First-principles data

Cu$_{6}$SnWSe$_{8}$ (space group F$\bar{4}$3m) / r²SCAN / r2SCAN gap without the coupling: 0.38 eV